Calculated properties

ordered GeS$_{1.25}$Te$_{0.75}$ (P3m1) by LDA => volume 21.3 Å³/atom
Co$_{2}$WTa$_{3}$ (Fmm2) by EAM (force field) => lowest optical phonon at the zone centre (negative if imaginary) 83.71 cm⁻¹
TaScO$_{4}$ (Cmmm) by HSE06 (remark: without LO-TO splitting) => top optical phonon 835 cm-1
PbSi3CGe3 (Pmm2), +1.2% biaxial strain in the (100) plane by r2SCAN => volume 20.7 Å³/atom
CuV$_{2}$Si (P4/mmm) by PBEsol => density of states within about 0.2 eV of the Fermi level 0.563 states/eV per atom, shear modulus (Hill average) 50.96 GPa, Young's modulus (Hill average) 140.9 GPa, elastic constant C11 219.7 GPa, elastic constant C12 218.6 GPa, elastic constant C13 148.6 GPa
Cs2RbRhCl6 (Fm-3m), +1.5% shear strain between [110] and [001] by PET-OMAD-S+D3(BJ) (machine-learned potential) => energy relative to the unstrained cell 0.073 meV/atom, shear stress 0.058 GPa
AgSrSCl (P4/nmm) by PBEsol => hole mass (harmonic mean over directions) 0.807 m_e, shear modulus (Hill average) 18.70 GPa, Young's modulus (Hill average) 49.70 GPa, elastic constant C11 79.49 GPa, elastic constant C12 32.27 GPa
Cd4Se2STe (Pm) by HSE06 => theoretical band gap 1.15 eV
CoSiN2 (P63/mmc) by MACE-MPA-0 (machine-learned potential) (remark: without LO-TO splitting) => top optical phonon 708 cm-1
ZnNaCsS$_{2}$ (I$\bar{4}$m2) by AFQMC => cohesive energy 2.998 eV/atom
NbRuSi (P-6m2), +2% biaxial strain in the (10-10) plane by r2SCAN => density of states within about 0.2 eV of the Fermi level 0.531 states/eV per atom, mean Fermi velocity 5.279 10⁵ m/s, energy relative to the unstrained cell 13.47 meV/atom, mean in-plane stress, positive in tension 6.996 GPa
BaSrAgBi (F-43m) by r2SCAN => energy of formation -0.75 eV/atom